DFT results

Pb2Mn2STe3 (C2/m, no. 12), on the lattice of Pb2Cd2STe3 by DFT (r2SCAN) -> mean nearest-neighbour distance 2.953 angstrom, average of the 6 shortest interatomic distances from the Mn site 2.998 angstrom